Simulation summary

Calculations on tetragonal Sr2TiNbO6 (space group No. 87) with SevenNet-l3i5 (machine-learned potential) (remark: without LO-TO splitting) yield a top zone-centre optical mode of 708 cm^-1. Calculations on orthorhombic InBAsP (space group No. 25) with DFT-PBEsol yield a volume of 18.6 Å^3/atom.